The (0001) facet of Mg4 Zn3 (space group P6$_{3}$/m, hexagonal) (4.6 Å film) was studied in MACE-MPA-0 (machine-learned potential), where its surface energy equals 0.6 J/m2.
Ge1 Mn4 S8 (space group F$\bar{4}$3m, cubic) was studied in SevenNet-0 (machine-learned potential), where its heat of formation equals -0.6 eV/atom.
A neutral Pd vacancy in Pd2Ge (space group I4/mmm) (24-atom cell) was studied in LDA, where its N(E) within ~0.4 eV of E$_{F}$ equals 0.398 states/eV per atom.
The (0001) facet of rhombohedral europium oxyfluoride (6.4 Å film) was studied in PBEsol+SOC, where its magnetization M equals 2.0 μB per atom.
Within PBEsol, a substitutional Pt impurity at the Si site (Pt$_\text{Si}$) (12-fold site) in C49-titanium disilicide (1 in 20) is found to have a N(E) within ~0.4 eV of E$_{F}$ of 0.366 states/eV per atom.
Within PBEsol, the (100) facet of Cu1 Ir3 Zn4 (space group I4/mmm, tetragonal) (4.2 Å film) is found to have a N(E) within ~0.2 eV of E$_{F}$ of 0.820 states/eV per atom.
Within HSE06, Pt substituting for Pd in Pd3In7 (space group Im-3m) (1 in 12) is found to have a N(E) within ~0.4 eV of E$_{F}$ of 0.189 states/eV per atom.
Within PET-OMat-S+D3(BJ) (machine-learned potential), ordered Cs$_{0.5}$Rb$_{0.5}$AgS$_{3}$ (space group C2, monoclinic) is found to have a shear modulus (VRH average) of 6.80 GPa, a Hill-averaged Young's modulus of 18.20 GPa, a max. Γ phonon freq. (computed cell) of 416.4 cm⁻¹, an enthalpy of mixing ΔH$_{mix}$ from the C2/c end members CsAgS$_{3}$ and RbAgS$_{3}$ of 2.883 meV atom⁻¹, a Poisson's ratio (Voigt–Reuss–Hill average) of 0.339 and a v$_{L}$ (polycrystal) of 2.665 km s⁻¹.
Within BEEF-vdW, the (100) facet of B2 Co1 Ir1 Sr1 (space group I$\bar{4}$m2, tetragonal) (3.7 Å film) (remark: doubtful) is found to have an electron work function of 4.8 eV.
The (11$\bar{2}$0) facet of ordered Rb$_{0.5}$K$_{2.5}$P (space group P3m1, trigonal) (11.3 Å film) was studied in r²SCAN, where its E$_{vac}$ − E$_{VBM}$ equals 2.2 eV.
A neutral missing Pd atom (v$_\text{Pd}$) in Hf1 Pd1 Sn1 (space group P6$_{3}$mc, hexagonal) (36-atom cell, from the pure elements) was studied in PET-OMat-S (machine-learned potential), where its E$_{f}$ equals 1.8 eV.
Within PBEsol, the (010) facet of Ga2 In1 P1 Sb2 (space group Cm, monoclinic) (8.5 Å film) is found to have an EA of 3.9 eV.